Task: estimate the HSE result for a substitutional Mo dopant (Mo<sub>C</sub>) in cubic diamond (C) (charge +1, spin 1/2, about C2v symmetry, nucleus: C with 3 C at 1.50 to 1.54 Å and 1 Mo at 1.86 Å, 1.86 Å from the atom with the most spin, mean of 2 alike).
Answer: isotropic ¹³C hyperfine coupling a -13.6 MHz, axial ¹³C hyperfine coupling b (A∥ = a + 2b) -0.97 MHz, net spin on the atom (in its Voronoi cell) 0.013 electrons, net s spin on the atom (in its PAW sphere) -0.002 electrons and net p spin on the atom (in its PAW sphere) -0.013 electrons

Q: What does PBEsol on HSE06 geometries give for Au on Si's site in 3C-SiC (F-43m) (3C polytype, charge +2, spin 1/2, about C3v symmetry, nucleus: C with 4 Si at 1.87 to 1.89 Å, 2.93 Å from the atom with the most spin, mean of 3 alike)?
A: The isotropic ¹³C hyperfine coupling a is 9.01 MHz, the axial ¹³C hyperfine coupling b (A∥ = a + 2b) is 4.08 MHz and the net spin on the atom (in its Voronoi cell) is 0.037 electrons.